{"compound": "IrPd", "space_group": "I41/amd", "method": "HSE06", "elastic-constant Debye temperature T_D [K]": 367.2}
{"compound": "YNiCu", "space_group": "Pmma, no. 51", "method": "HSE06", "elastic-constant Debye temperature T_D [K]": 235.5}
{"compound": "Mg₂SnS₄", "space_group": "P3̄m1, no. 164", "method": "PBEsol", "elastic-constant Debye temperature T_D [K]": 324.1}
{"compound": "W₂GaC", "space_group": "R3m, no. 160", "method": "HSE06", "elastic-constant Debye temperature T_D [K]": 400.1}
{"compound": "BiInF₆", "space_group": "R3̄, no. 148", "method": "LDA", "elastic-constant Debye temperature T_D [K]": 202.7}
{"compound": "FrRb₂Ag₃Sb₂", "space_group": "R3̄m, no. 166", "method": "PBEsol", "elastic-constant Debye temperature T_D [K]": 134.6}
{"compound": "ordered Sr₀.₈Ba₀.₂S", "space_group": "I4/mmm, no. 139", "method": "r2SCAN", "elastic-constant Debye temperature T_D [K]": 317.1}
{"compound": "SrCu₂S₂", "space_group": "I4/mmm, no. 139", "method": "optB88-vdW", "elastic-constant Debye temperature T_D [K]": 302.9}